Calculated properties

| compound | symmetry | system | method | remark | result |
|---|---|---|---|---|---|
| gaseous GaEt2 | - | name: diethylgallium | binary-encounter-Bethe (BEB) theory on G0W0 levels//ωB97X-D3(BJ) | this method missed its lab check | maximum total electron-impact ionization cross section 16.1 Å² |
| orthorhombic NiSi | Pnma | defect pair of platinum and off-center nitrogen, each replacing one nickel atom,, structure type: MnP, supercell size: 96 sites | PBEsol on rescaled r2SCAN geometries | not checked against measurements; may include binding to the vacancy beside N; only an order of magnitude, with no vibrational entropy | log₁₀ K_eq for the pairing reaction X + Y ⇌ XY at 100 °C (dilute limit, concentrations normalized per host atom) 4.7; log₁₀ K_eq for the pairing reaction X + Y ⇌ XY at 400 °C (dilute limit, concentrations normalized per host atom) 2.8 |
| interstitial C near the interface of amorphous HfO2 on amorphous InGaZn4O7 | - | 0.4 Å into the amorphous HfO2 from interface 2, bonded to 3 O at charge +4, bonded to 2 O + 1 Zn at charge +2 | HSE06 hybrid DFT | one site in one model; this method missed its lab check | isotropic C-13 hyperfine parameter of the atom with the largest spin population, charge +3 446.1 MHz |
| inward hopping of S atoms at the TiSi(210) surface with Si/Ti termination | - | axes b < c < a, 1.0 S atoms/nm², from its most stable site on the surface to that up to 2.15 Å deep | RPBE + harmonic transition-state theory on rescaled rev-vdW-DF2 geometries and vibrations | not checked against measurements; the saddle leads to a state with a displaced host atom | log₁₀(k/s⁻¹) at 200 °C -29.9; log₁₀(k/s⁻¹) at 300 °C -22.6; log₁₀(k/s⁻¹) at 400 °C -17.4 |
| Ge–Si bond cleavage in GeH2(SiH3)-SiH3 (a cluster model of SiGe) by F⁻ in aqueous solution | - | explicit solvation by 2 further H2O, 1 mol dm⁻³ etchant, direct mechanism involving no adduct, as an alternative to the lowest route found | LC-ωPBE-D3(BJ)/SMD//B3LYP-D4 | this method missed its lab check; ωB97M-V's barriers for Ge and SiGe are far above those from measured etch rates | overall free-energy barrier ΔG‡ (25 °C, largest climb from the reactants or any earlier minimum) 171.1 kJ/mol |
| β-H elimination from adsorbed CpRu(CO)2(C2H5) to CpRu(CO)2(C2H4)* + H* on Ru(0001) precovered with 7.5 NH/nm² | - | supercell area of 1.59 nm² | harmonic transition-state theory on r2SCAN+rVV10//rev-vdW-DF2 | the same calculation in rev-vdW-DF2 missed its lab check on clean surfaces' barriers; the layer has a lower arrangement that the search missed; may be too fast, as any rise to the separated fragments isn't counted | log10 of the forward rate constant in s⁻¹ at 200 °C 1.6; log10 of the forward rate constant in s⁻¹ at 300 °C 3.4; log10 of the forward rate constant in s⁻¹ at 400 °C 4.7 |
| Bi at the bcc Mo Σ3(110) twist grain boundary | - | solute coverage of one atom per 0.84 nm² | DFT (PBEsol) | the same calculation in r2SCAN missed its lab check | E_seg,min (from a bulk Mo substitutional site, negative if bound) -0.29 eV |
| polar orthorhombic (Pca21) Hf0.5Zr0.5O2 with N on 3.12% of the anion sites and compensating vacancies on 1.56% of the O sites | - | (111) film at -2% biaxial strain, one quasi-random Hf16Zr16O61N2 cell | DFT-LDA | not checked against measurements | unit-cell dimension a 5.155 Å; b-axis lattice parameter 4.966 Å; cell length c 5.006 Å |
| amorphous oxide of In and Zn in the atomic ratio 2:1 | - | In atom (bonded to 4 O; 2.80 Å from the defect) at interstitial H (charge +1; as a hydroxyl; nearest metals Zn at 2.4 Å, In at 2.6 Å, In at 2.8 Å, In at 2.8 Å and In at 3.4 Å) | HSE06 on r2SCAN geometries | such values missed their lab check, which had only other elements; a learned potential made the glass; includes a lasting rearrangement of the glass | ¹¹⁵In quadrupolar coupling constant C_Q -307 MHz |
| clean amorphous Al2O3 surface | - | surface Al atom (bonded to 3 O, and to Cl of the adsorbate; 0.3 Å below the adsorbate-free surface's top heavy atom) beside intact adsorbed SiH2Cl2, θ = 0.90 nm⁻² | HSE06 ΔSCF on r2SCAN+rVV10 geometries | its lab check passed, but had no case like this; one small patch, and a learned potential made the glass; at best metastable, as a reacted form is lower | Al 2p3/2 core-level shift with respect to the substrate line -0.29 eV |
| cubic NiSi2 | Fm-3m | CaF2-type, under pure shear stress on (001) along [100] | r2SCAN meta-GGA | - | normal strain ε_n across the shear plane at γ = 1.4% 0.1 %; normal strain ε_n across the shear plane at γ = 3.5% 0.3 %; normal strain ε_n across the shear plane at γ = 7% 1.1 %; normal strain ε_n across the shear plane at γ = 10.5% 1.8 %; normal strain ε_n across the shear plane at γ = 14% 2.2 %; normal strain ε_n across the shear plane at γ = 17.5% 2.2 % |
| Zr diffusion along the Rh(111)/O-terminated α-quartz SiO2(0001) coincidence interface | - | 13:4 supercell match, relative rotation 13.9°, with the strain (-1.5% and -1.5%) applied to SiO2 | DFT (PBEsol) | the same calculation in r2SCAN missed its lab check; an idealized interface; metastable, as the host can rebuild around the defect | [-101] diffusion activation energy, migration plus any defect formation 3.27 eV; [1-21] diffusion activation energy, migration plus any defect formation 3.27 eV; activation energy in the easiest direction minus the bulk value -0.53 eV; ΔQ + E_seg for the direction of lowest activation energy, with ΔQ = Q_gb − Q_bulk -4.18 eV |
| wurtzite BeO | - | B atom occupying a Be lattice site paired with a B atom occupying a Be lattice site, charge 0, atom: B with 3 O at 1.40 to 1.64 Å and 1 B at 1.73 Å, part of the defect | PBEsol ΔSCF on r2SCAN geometries | such values missed their lab check, which had only other elements | ΔE_B(B 1s) relative to B_Be (q = +1) -3.16 eV |
| unsaturated bond on a Ga atom bonded to three As atoms, close to the interface of HfO2 on GaAs(110) | - | 1.0 Å into the GaAs from interface 2, the lower (110) face of GaAs against HfO2, total charge 0, reaction: Ga• + NH3 → Ga-NH2 + H | r2SCAN meta-GGA | one path at one site in one model; the released atom ends up bonded, not free; not checked against measurements | back-reaction barrier, E_b,rev 0.95 eV |
| Zr on Ru's site in amorphous Ru46W28N26 | - | mean over sites | r2SCAN meta-GGA | not checked against measurements; a learned potential made the glass; the glass settled further at some sites; only 2 sites gave a value | site-substitution energy against elemental bulk Zr and Ru -1.61 eV |
| Zn-Hf co-doped wurtzite AlN with 16.7% Zn and 16.7% Hf on the cation sites | - | (0001) thin film, +1% epitaxial strain, one Al32Zn8Hf8N48 SQS supercell, lowest unconstrained path found for ferroelectric switching of 48 f.u. | r2SCAN+rVV10 | not checked against measurements | activation barrier for ferroelectric switching 70.5 meV per formula unit |